| crystal | space group | case | theory | remark | result |
|---|---|---|---|---|---|
| beta-Ga2O3 | C2/m | Mo on Ga's site, on the Ga site with 6 O neighbours at a mean 2.00 Å, net spin 2 μB at charge +1 and 3 μB at charge 0 | hybrid DFT (HSE06) | from an extrapolated curve; such barriers missed their lab check, and real ones can be far lower | classical capture barrier from the configuration-coordinate curves (electron capture at charge +1) 0.00 eV |
| baddeleyite-type hafnium dioxide | - | silicon-tungsten pair (Si_Hf–W_Hf), net magnetization 2 μB (q = -2), 1 μB (q = -3), metastable geometry for q = -2 | hybrid DFT (HSE06) | the pair isn't bound at some charges; such barriers missed their lab check, and real ones can be far lower | classical capture barrier from the configuration-coordinate curves (electron capture at charge -2) 0.08 eV; Marcus capture barrier (electron capture at charge -2) 0.08 eV |
| cubic yttrium(III) oxide | Ia3̄ | cobalt substitutional on yttrium (Co_Y), Y site, CN = 6 (O), d_avg = 2.28 Å, M = 3 μB (q = +1), 4 μB (q = 0), metastable at q = +1 | DFT (r2SCAN) | the same atoms are lower as another defect; the host also self-traps holes; from an extrapolated curve; such barriers missed their lab check, and real ones can be far lower | classical capture barrier from the configuration-coordinate curves (hole capture at charge 0) 0.03 eV; Marcus capture barrier (hole capture at charge 0) 0.03 eV |
| c-elemental silicon | - | bismuth-tellurium pair (Bi_Si–Te_Si), M_tot = 0 μ_B at q = +1, M_tot = 1 μ_B at q = 0 | DFT (r2SCAN) | it has rearranged away from the named sites; depends on the cell's size; from an extrapolated curve; such barriers missed their lab check, and real ones can be far lower | classical capture barrier from the configuration-coordinate curves (electron capture at charge +1) 0.02 eV |
| 3C-carborundum | - | silicon-on-carbon antisite defect (Si_C), M_tot = 1 μ_B at q = +1, M_tot = 0 μ_B at q = 0 | DD-r²SCAN | the carrier changes its orbital on the way; from an extrapolated curve; such barriers missed their lab check, and real ones can be far lower | classical capture barrier from the configuration-coordinate curves (hole capture at charge 0) 0.02 eV |
| beta-trisilicon tetranitride | - | carbon-vacancy pair (C_Si–V_N), N site, CN = 3 (Si), d_avg = 1.74 Å, M = 1 μB (q = -2), 0 μB (q = -3), metastable at q = -2 | DFT (r2SCAN) | it has rearranged away from the named sites; the same atoms are lower as another defect; from an extrapolated curve; such barriers missed their lab check, and real ones can be far lower | classical capture barrier from the configuration-coordinate curves (hole capture at charge -3) 1.08 eV |
| alpha-quartz silicon dioxide | P3₂21 | carbon-copper pair (C_O–Cuᵢ), M_tot = 1 μ_B at q = +2, M_tot = 2 μ_B at q = +1 | DD-r²SCAN | may be a broken-symmetry spin state; the spin is unsure; one vibration describes it poorly; from an extrapolated curve; such barriers missed their lab check, and real ones can be far lower | classical capture barrier from the configuration-coordinate curves (hole capture at charge +1) 0.61 eV |
| alpha-aluminium oxide | R3̄c | germanium-vacancy pair (Ge_Al–V_O), M_tot = 0 μ_B at q = +1, M_tot = 1 μ_B at q = 0 | DFT (r2SCAN) | such barriers missed their lab check, and real ones can be far lower | classical capture barrier from the configuration-coordinate curves (electron capture at charge +1) 0.17 eV; Marcus capture barrier (electron capture at charge +1) 0.18 eV; Marcus capture barrier (hole capture at charge 0) 2.42 eV |